Simulation summary

Formula & Symmetry & System & Theory & Result \\
\hline
Ni$_{4}$Zn(100) slab & I4/m & 8.3 Å thick layer & optPBE-vdW & electron work function 4.70 eV \\
Hf$_{3}$S$_{4}$Te$_{2}$ & P$\bar{3}$m1 & neutral tellurium-on-hafnium antisite defect ($\mathrm{Te_{Hf}}$) (3-fold site), 36-atom supercell, referenced to the pure elements & r²SCAN+D3(BJ) & energy of formation 4.68 eV \\
AlHfNbO$_{6}$ & P4$_{2}$nm & - & HSE06 & calculated band gap 4.06 eV \\
CsErS$_{2}$(11$\bar{2}$0) slab & R$\bar{3}$m & 4.0 Å thick layer & r2SCAN & magnetic moment per atom 0.75 Bohr magnetons per atom \\
Na$_{2}$TiTeO$_{6}$(11$\bar{2}$0) slab & R$\bar{3}$ & 5.4 Å thick layer & LDA & CBM depth below vacuum 3.85 eV \\
Ti5C4O & R-3m & neutral C vacancy (site 1 of 2), 40-atom cell, from the pure elements & PBEsol & energy of formation 1.42 eV \\
Ca$_{2}$Ag$_{2}$BiSb & Pmc2$_{1}$ & - & HSE06 & m$_{h}$* (harmonic average over directions) 0.080 m0; E$_{mix}$ (ref. CaAgSb and CaAgBi, both Pnma) 1.551 meV atom⁻¹ \\
Hf4P5 & I4/m & - & PET-MAD-S 1.6 (machine-learned potential) & modulus of rigidity (Hill average) 80.48 GPa; Young's modulus (Voigt–Reuss–Hill average) 192.9 GPa; elastic stiffness c11 251.7 GPa; elastic stiffness c12 38.60 GPa; elastic stiffness c13 17.94 GPa; elastic stiffness c33 308.1 GPa \\
spinel TiS$_{2}$ & - & hafnium dopant on a titanium site ($\mathrm{Hf_{Ti}}$), substituted fraction x = 1/16 & r2SCAN & unit cell dimension a 9.848 angstrom; mean dopant-site bond length (CN = 6) 2.522 angstrom; change in cell volume per atom 1.022 % \\
MoSi$_{5}$C$_{6}$ & P3m1 & neutral vacancy on the silicon sublattice ($\mathrm{V_{Si}}$) (site 4 of 5), 48-atom host supercell & r2SCAN & density of states within about 0.4 eV of the Fermi energy 0.206 states/eV per atom \\
Pd$_{3}$NiGe$_{4}$ & Pm & neutral vacancy on the palladium sublattice ($\mathrm{V_{Pd}}$) (site 3 of 3), 32-atom host supercell & r2SCAN & density of states within about 0.4 eV of the Fermi energy 0.298 states/eV per atom \\
Zr6AlC4 & P21/m & neutral C vacancy (site 1 of 2), 44-atom cell, from the pure elements & r2SCAN & energy of formation 2.54 eV \\